Computed values

Within r2SCAN, La326 (La₃Ni₂O₆) [I4/mmm] ((001) plane strained biaxially by -1.2%) is found to have a relative change in the (001) interplanar spacing of 0.804 %.
Pt4Ag2InGa [P4/mmm] (-1% biaxial strain in the (001) plane) was studied in r2SCAN, where its relative change in the (001) interplanar spacing equals 1.340 %.